First-principles data

Formula & Case & Theory & Effective coordination number of Mo & Mean bond length of Mo [Å] & Effective coordination number of O & Mean bond length of O [Å] \\
\hline
polar Pca2₁ Hf0.5Zr0.5O2 with cation-site fractions of 12.5% La and 6.25% Mo & stress-free, one quasi-random Hf13Zr13La4Mo2O64 cell & r²SCAN+rVV10 & 4.8 & 1.878 & 3.0 & 2.119 \\